ordered Hf$_{0.5}$Zr$_{0.5}$Si$_{0.5}$Ge$_{0.5}$O$_{4}$ [I$\bar{4}$m2, tetragonal] by DFT-HSE06 -> bulk modulus 227 GPa
TiRu2Ni2Al3 [Amm2] by DFT-PBEsol -> bulk modulus 198 GPa
MoHfN$_{2}$ [Pnma, orthorhombic] by PET-OMat-S (machine-learned potential) -> bulk modulus 295 GPa
Al$_{6}$Co$_{6}$Nb$_{2}$WTa [I4mm, tetragonal] by PET-OMat-S (machine-learned potential) -> bulk modulus 155 GPa
ordered In$_{0.8}$Al$_{0.2}$As$_{0.6}$Sb$_{0.4}$ [Cm, monoclinic] by DFT-PBEsol -> bulk modulus 52 GPa
Zn$_{4}$AgCu$_{3}$Hf$_{4}$Mg$_{4}$ [P$\bar{4}$3m, cubic] by PET-OMat-S (machine-learned potential) -> bulk modulus 94 GPa
InAu$_{4}$Ca$_{5}$ [P4/mmm, tetragonal] by DFT-PBEsol -> bulk modulus 53 GPa
BiRhCa [Pnma, orthorhombic] by DFT-PBEsol -> bulk modulus 81 GPa
Sr3Ru4Sn4 [I-43m] by PET-OMat-S (machine-learned potential) -> bulk modulus 77 GPa
BaSrCuAsO [Pm] by DFT-PBEsol -> bulk modulus 59 GPa
Fe$_{9}$S$_{8}$ [Fm$\bar{3}$m, cubic] by SevenNet-l3i5 (machine-learned potential) -> bulk modulus 155 GPa
SnCdPAs [I2$_{1}$2$_{1}$2$_{1}$, orthorhombic] by MACE-MPA-0 (machine-learned potential) -> bulk modulus 55 GPa
GaTi$_{3}$N [P4/mbm, tetragonal] by DFT-PBEsol -> bulk modulus 178 GPa
ordered Sc$_{2}$Sn$_{0.25}$Si$_{0.25}$Ge$_{0.5}$S [C2/m, monoclinic] by MACE-MPA-0 (machine-learned potential) -> bulk modulus 74 GPa
Ru$_{4}$WTi$_{3}$ [R$\bar{3}$m, rhombohedral] by SevenNet-0 (machine-learned potential) -> bulk modulus 230 GPa
GaAg$_{2}$PdY$_{4}$ [R$\bar{3}$m, rhombohedral] by PET-OMAD-S (machine-learned potential) -> bulk modulus 77 GPa
AlCuLaSi$_{2}$ [I$\bar{4}$m2, tetragonal] by PET-OMat-S (machine-learned potential) -> bulk modulus 94 GPa
Sr4MgIn3 [R-3m] by DFT-r2SCAN -> bulk modulus 28 GPa
Ba2CaZn11 [Immm] by DFT-PBEsol (remark: doubtful: the cells may differ in a second way, such as a distortion that only some of them made, so their differences needn't come from the stated change) -> bulk modulus 44 GPa
LaPdNiGe2 [P4/nmm] by SevenNet-l3i5 (machine-learned potential) -> bulk modulus 113 GPa
Al$_{2}$B$_{4}$AsP$_{3}$Sb$_{2}$ [Cm, monoclinic] by PET-OMAD-S (machine-learned potential) -> bulk modulus 101 GPa
TaZn8 [I4/mmm] by PET-OMat-S (machine-learned potential) -> bulk modulus 88 GPa
MgCa$_{2}$TeS$_{2}$ [Immm, orthorhombic] by SevenNet-0 (machine-learned potential) -> bulk modulus 50 GPa
ordered BaAg$_{2}$Sn$_{1.5}$Ge$_{0.5}$ [Amm2, orthorhombic] by DFT-r2SCAN -> bulk modulus 57 GPa